At the DFT-PBE level, Cr2 Hg1 O4 [Fd-3m] shows a net spin moment of 0.0 Bohr magnetons per atom. At the DFT-r2SCAN level, Mg2 Mn3 N10 Si5 [Cm] shows a net spin moment of 0.0 Bohr magnetons per atom. At the DFT-r2SCAN level, Al2 Cu1 Li1 Se4 [Pc] shows a net spin moment of 0.0 Bohr magnetons per atom. At the DFT-PBEsol level, As1 Cu1 K1 Na1 [Pmma] shows a net spin moment of 0.0 Bohr magnetons per atom. At the DFT-PBE level, Cd1 Cu3 O12 Ti4 [Im-3] shows a net spin moment of 0.0 Bohr magnetons per atom. According to r2SCAN+rVV10, Cs1 Mo3 O9 [C2/m] has a net spin moment of 0.0 Bohr magnetons per atom. According to DFT-r2SCAN, ordered Ba0.5Sr0.5HgO2 [Pnnm] has a net spin moment of 0.0 Bohr magnetons per atom. At the r2SCAN+rVV10 level, Na2HgSe2 [P3m1] shows a net spin moment of 0.0 Bohr magnetons per atom. According to DFT-PBEsol, RaBa3Ta2O9 [P3] has a net spin moment of 0.0 Bohr magnetons per atom. At the DFT-PBEsol level, Ti2FeCu2 [I4/mmm] (remark: the magnetic order is undecided) shows a net spin moment of 0.1 Bohr magnetons per atom. According to DFT-PBE, N1 O2 Si1 Sm1 [P4/mmm] (remark: 4f moments left out) has a net spin moment of 0.0 Bohr magnetons per atom. According to r2SCAN+U, F6 K2 Mg1 Mn1 [P4/mmm] has a net spin moment of 0.0 Bohr magnetons per atom.